Computed values

When interstitial C at the asymmetric 52.2° grain boundary (3 -4 0)/(2 -11 10) (Σ75) in CsCl-type NiAl (site ranked 3 of 108 from the most stable by a learned potential, 0.81 solute atoms per nm²) is calculated with r2SCAN (remark: not checked against measurements; may depend on the cell's size), the ΔE_seg relative to the lowest-energy bulk site in NiAl (negative values favor segregation) is -1.94 eV.